Computed values

Within DFT-PBE, LaMgZn [P-62m] is found to have a modulus of rigidity (G) of 21 GPa and an elastic modulus (E) of 53 GPa.

Within DFT (r2SCAN), TiFeH [No. 51] (no spin) is found to have a modulus of rigidity (G) of 93 GPa and an elastic modulus (E) of 241 GPa.

NdTiGe [No. 129] was studied in DFT-PBE, where its modulus of rigidity (G) equals 35 GPa and its elastic modulus (E) equals 91 GPa.

TiPdBe [No. 62] was studied in DFT (r2SCAN), where its modulus of rigidity (G) equals 63 GPa and its elastic modulus (E) equals 168 GPa.

Ti3ZnC [No. 221] was studied in DFT (r2SCAN), where its modulus of rigidity (G) equals 117 GPa and its elastic modulus (E) equals 282 GPa.

CsP2O4N [No. 8] was studied in DFT (r2SCAN), where its modulus of rigidity (G) equals 25 GPa and its elastic modulus (E) equals 63 GPa.

MoReOs [Ama2] was studied in DFT (r2SCAN), where its modulus of rigidity (G) equals 130 GPa and its elastic modulus (E) equals 347 GPa.

PdF2 (palladium difluoride) [No. 205] was studied in DFT (r2SCAN), where its modulus of rigidity (G) equals 35.1 GPa and its elastic modulus (E) equals 96 GPa.

BaAlF5 (barium aluminum pentafluoride) [No. 4] was studied in DFT (r2SCAN), where its modulus of rigidity (G) equals 19 GPa and its elastic modulus (E) equals 51 GPa.

Within DFT (r2SCAN), MgPtAu4 [Amm2] is found to have a modulus of rigidity (G) of 45 GPa and an elastic modulus (E) of 123 GPa.

Within r2SCAN+rVV10, Li2SnF6 [R-3] is found to have a modulus of rigidity (G) of 16 GPa and an elastic modulus (E) of 41 GPa.

Os2VAl [No. 221] was studied in DFT (r2SCAN), where its modulus of rigidity (G) equals 159 GPa and its elastic modulus (E) equals 402 GPa.